Calculated properties

Task: estimate the optB88-vdW result for Pd3S2 (palladium sulfide) (R32, no. 155).
Answer: density of states N(E) averaged over approximately E_F ± 0.2 eV 0.368 states/eV per atom

Task: estimate the r2SCAN result for a selenium atom occupying an antimony lattice site (Se_Sb) (site 6 of 6) in InAl5Sb6 (indium aluminum antimonide) (Pm, no. 6) (1 out of 12).
Answer: length of lattice vector a 7.624 Å, b lattice parameter 4.418 Å, c-axis lattice parameter 10.73 Å, ⟨d⟩ from the doped site to its 4 NNs 2.633 Å and relative change in mean atomic volume -0.989 %

Q: What does WC give for BaB2GeO6 (R-3, no. 148) (remark: doubtful: it includes the strain energy of another functional's geometry)?
A: The formation energy is -2.43 eV/atom.

Q: What does rev-vdW-DF2 give for HfZrTiSe6 (Cm)?
A: The formation energy is -1.27 eV/atom.